DFT results

r²SCAN run on NiGe64 (R-3m), interstitial O (remark: with the framework broken) finished: binding energy (BE) of one additional O atom = 1.62 eV
r²SCAN run on Ti4GeSi7 (I212121), interstitial O finished: binding energy (BE) of one additional O atom = 1.27 eV, relaxation volume of one O interstitial = 12.3 Å^3, difference in total cell magnetic moment (with minus without one interstitial O atom) = 0.00 Bohr magnetons
revTPSS run on MoRu3 (P-6m2), interstitial O finished: binding energy (BE) of one additional O atom = 0.42 eV, relaxation volume of one O interstitial = 7.5 Å^3, difference in total cell magnetic moment (with minus without one interstitial O atom) = 0.00 Bohr magnetons
BEEF-vdW run on TaRu7 (P-6m2), interstitial O finished: binding energy (BE) of one additional O atom = -0.04 eV, relaxation volume of one O interstitial = 11.4 Å^3, difference in total cell magnetic moment (with minus without one interstitial O atom) = 0.00 Bohr magnetons
r²SCAN+U run on Co2As2O5 (P-1), interstitial O finished: binding energy (BE) of one additional O atom = 1.40 eV, relaxation volume of one O interstitial = 5.1 Å^3, difference in total cell magnetic moment (with minus without one interstitial O atom) = 0.00 Bohr magnetons, magnitude of the relaxation volume of a single O interstitial = 5.1 Å^3
r²SCAN+U run on Ba6La2Fe4O15 (Cc), interstitial O finished: binding energy (BE) of one additional O atom = 0.12 eV, relaxation volume of one O interstitial = 3.8 Å^3, difference in total cell magnetic moment (with minus without one interstitial O atom) = 0.00 Bohr magnetons, magnitude of the relaxation volume of a single O interstitial = 3.84 Å^3
r²SCAN run on Ca2SnO4 (Pbam), interstitial O finished: binding energy (BE) of one additional O atom = -0.72 eV, relaxation volume of one O interstitial = 8.5 Å^3, difference in total cell magnetic moment (with minus without one interstitial O atom) = 0.00 Bohr magnetons
r²SCAN run on ScNi3As2 (C2/m), interstitial O finished: binding energy (BE) of one additional O atom = 1.54 eV, relaxation volume of one O interstitial = 9.1 Å^3, difference in total cell magnetic moment (with minus without one interstitial O atom) = 0.00 Bohr magnetons
GGA-PBEsol run on Sc2Rh6P (Fm-3m), interstitial O finished: binding energy (BE) of one additional O atom = 1.01 eV, relaxation volume of one O interstitial = 6.3 Å^3, difference in total cell magnetic moment (with minus without one interstitial O atom) = 0.00 Bohr magnetons
r²SCAN run on Ni7Si3 (C2/m), interstitial O finished: binding energy (BE) of one additional O atom = 0.03 eV, relaxation volume of one O interstitial = 9.5 Å^3, difference in total cell magnetic moment (with minus without one interstitial O atom) = 0.00 Bohr magnetons
r²SCAN run on ScHf6N8 (Fm-3m), interstitial O finished: binding energy (BE) of one additional O atom = -0.21 eV, relaxation volume of one O interstitial = 11.0 Å^3, difference in total cell magnetic moment (with minus without one interstitial O atom) = 0.00 Bohr magnetons
r²SCAN run on Zr4InN2 (Cmcm), interstitial O finished: binding energy (BE) of one additional O atom = 4.10 eV, relaxation volume of one O interstitial = 7.2 Å^3, difference in total cell magnetic moment (with minus without one interstitial O atom) = 0.00 Bohr magnetons
r²SCAN run on Mg2Cd3In6 (P-1), interstitial O finished: binding energy (BE) of one additional O atom = 3.64 eV, relaxation volume of one O interstitial = 9.5 Å^3, difference in total cell magnetic moment (with minus without one interstitial O atom) = 0.00 Bohr magnetons
r²SCAN run on La2MgNbO6 (P21/c), interstitial O finished: binding energy (BE) of one additional O atom = 3.00 eV, relaxation volume of one O interstitial = 5.8 Å^3, difference in total cell magnetic moment (with minus without one interstitial O atom) = -2 Bohr magnetons
r²SCAN+U run on KBaFeO3 (Cmce), interstitial O finished: binding energy (BE) of one additional O atom = -0.04 eV, relaxation volume of one O interstitial = 6.2 Å^3, difference in total cell magnetic moment (with minus without one interstitial O atom) = 0.00 Bohr magnetons, magnitude of the relaxation volume of a single O interstitial = 6.25 Å^3
r²SCAN run on RbFe2P2 (I4/mmm), interstitial O finished: binding energy (BE) of one additional O atom = 2.80 eV, relaxation volume of one O interstitial = 5.4 Å^3, difference in total cell magnetic moment (with minus without one interstitial O atom) = 0.00 Bohr magnetons
r²SCAN run on MgZr4N5 (I4/m), interstitial O finished: binding energy (BE) of one additional O atom = 0.58 eV, relaxation volume of one O interstitial = 11.9 Å^3, difference in total cell magnetic moment (with minus without one interstitial O atom) = 0.00 Bohr magnetons
r²SCAN run on Ni2Pd (I4/mmm), interstitial O finished: binding energy (BE) of one additional O atom = 0.54 eV, relaxation volume of one O interstitial = 12.0 Å^3, difference in total cell magnetic moment (with minus without one interstitial O atom) = 0.96 Bohr magnetons
r²SCAN+U run on TbFeO3 (Pnma), interstitial O (remark: 4f moments left out) finished: binding energy (BE) of one additional O atom = -1.65 eV, relaxation volume of one O interstitial = 10.6 Å^3, difference in total cell magnetic moment (with minus without one interstitial O atom) = 0.00 Bohr magnetons, magnitude of the relaxation volume of a single O interstitial = 10.63 Å^3
r²SCAN run on CoPt2 (I41/amd), interstitial O finished: binding energy (BE) of one additional O atom = 0.12 eV, relaxation volume of one O interstitial = 11.3 Å^3, difference in total cell magnetic moment (with minus without one interstitial O atom) = -0.22 Bohr magnetons
r²SCAN run on TaRh4Zn3 (P4/mmm), interstitial O finished: binding energy (BE) of one additional O atom = -0.16 eV, relaxation volume of one O interstitial = 10.3 Å^3, difference in total cell magnetic moment (with minus without one interstitial O atom) = 0.00 Bohr magnetons
r²SCAN run on CsCl-type MnNi, interstitial O (remark: with a doubt in its output) finished: binding energy (BE) of one additional O atom = 1.25 eV
r²SCAN run on ScHf5N6 (C2/m), interstitial O finished: binding energy (BE) of one additional O atom = 0.92 eV, relaxation volume of one O interstitial = 11.8 Å^3, difference in total cell magnetic moment (with minus without one interstitial O atom) = 0.00 Bohr magnetons